{"compound": "(0001) MgNi3 surface", "space_group": "P6_3/mmc", "system": "film thickness 6.2 Å", "method": "DFT-HSE06", "density of states within about 0.2 eV of the Fermi level [states/eV per atom]": 0.304, "spin polarisation near the Fermi level [%]": -0.23, "largest spin moment on one atom [μB]": 0.978}
{"compound": "VSe2", "system": "sheet", "method": "DFT-PBEsol", "lattice constant a [Å]": 3.272, "height between the outermost atoms [Å]": 3.184}
{"compound": "Ag6Al", "space_group": "C2/m", "method": "r2SCAN+D3(BJ)-ATM", "density of states within about 0.2 eV of the Fermi level [states/eV per atom]": 0.267}
{"compound": "Nb2Ru3Ni3Al4", "space_group": "P1", "system": "neutral Al vacancy (next to 5 Al, 1 Nb, 4 Ni and 4 Ru), 36-atom cell, from the pure elements", "method": "WC", "remark": "doubtful: it includes the strain energy of another functional's geometry", "formation energy [eV]": 2.9}
{"compound": "Au2Al", "space_group": "Fmmm", "method": "DFT-r2SCAN", "volume [Å³/atom]": 17}
{"compound": "AsI6Li2Tl", "system": "slab model of the (11-20) surface, film thickness ~11 Å, plane indexed on the ordered lattice", "method": "TM", "computed band gap [eV]": 1.7}
{"compound": "LaRuSn", "space_group": "C2/m", "method": "DFT-HSE06", "computed band gap [eV]": 0.0}
{"compound": "(010) CoIr surface", "space_group": "Pnma", "system": "film thickness 8.4 Å", "method": "HISS", "computed band gap [eV]": 0.0}